First-principles data

DFT (PBEsol) run on monoclinic O8 V3 W1 in #10, +3.6% [010]/[001] shear strain finished: avg. NN distance r_NN = 1.905 angstrom, shortest W–neighbor distance in the first coordination shell = 1.915 angstrom, maximum distance from W to its first-shell neighbors = 2.008 angstrom